First-principles data

r2SCAN+rVV10 predicts that C14H32N6 in P-1 has a slope of Eg versus pressure of 62.9 meV/GPa, a computed hydrostatic deformation potential of the gap (dE_g/dlnV) of -0.85 eV, a computed derivative of the smallest direct gap with respect to ln V of -1.32 eV and a hydrostatic bulk modulus of 13.6 GPa.

r²SCAN predicts that MgO6TeZr in P-31c has a slope of Eg versus pressure of 34.6 meV/GPa, a computed hydrostatic deformation potential of the gap (dE_g/dlnV) of -3.87 eV and a hydrostatic bulk modulus of 112 GPa.

r2SCAN+rVV10 predicts that HfSrTe3 in C2/m has a slope of Eg versus pressure of -115 meV/GPa, a computed hydrostatic deformation potential of the gap (dE_g/dlnV) of 2.90 eV, a computed derivative of the smallest direct gap with respect to ln V of 3.03 eV and a hydrostatic bulk modulus of 25.3 GPa.

r2SCAN+rVV10 gives C21H19N3O4 in P1 a slope of Eg versus pressure of -93.3 meV/GPa, a computed hydrostatic deformation potential of the gap (dE_g/dlnV) of 1.15 eV, a computed derivative of the smallest direct gap with respect to ln V of 1.17 eV and a hydrostatic bulk modulus of 12.3 GPa.